Computed values

crystal	symmetry	case	functional	remark	result
TiNbS4	C2/m	-	optB86b-vdW	-	magnetic moment per atom 0.00 μB/atom
indium niobate	P2/c	-	the study of doping limits (r2SCAN, against HSE06's band edges)	-	upper limit of the Fermi level under n-type doping, measured down from the CBM 0.26 eV
zinc-blende gallium nitride	F-43m	-	the study of doping limits (r2SCAN, against HSE06's band edges)	-	upper limit of the Fermi level under n-type doping, measured down from the CBM -1.53 eV; E_pin(p-type) − E_VBM 0.06 eV; max(n-type doping limit below CBM, p-type doping limit above VBM) 0.06 eV
SrCu16Hg7Ge8S32	Cm	-	r2SCANh	-	density ρ 5.32 g/cm³; signed distance to the hull of all other phases (positive above) 14 meV/atom
L21 Pd2MnAl	-	neutral V_Al	r2SCAN	-	vacancy-induced change in total magnetic moment 0.58 μB
BaSrCeBiO6	P-1	-	r2SCAN	-	magnetic moment per atom 0.00 μB/atom
Pt3PbP	P4/nmm	-	RPBE	+2.02 eV on another face	ΔE_C (RPBE) 2.42 eV
Cu2BeSiTe4	I-42m	-	HSE06	-	cell volume per atom 25.2 Å³ per atom